Simulation summary

WMoTi₂CN (space group Pmm2), superlattice with 2/2 periodicity by r²SCAN => energy of formation -0.7 eV/atom
IrCo (space group P3̄m1), superlattice with 2/2 periodicity by GGA-PBEsol => volume 13 Å³/atom
AuIrNb₆ (space group P4̄m2), superlattice with 2/2 periodicity by LDA => volume 17 Å³/atom
strontium digermanide (SrGe₂) (space group P6/mmm) by GGA-PBE => computed band gap 0.0 eV